Simulation summary

Formula & Symmetry & Method & Volume per atom [Å³ per atom] \\
\hline
Na2PbBr4 & Cmmm & r²SCAN+D3(BJ) & 30 \\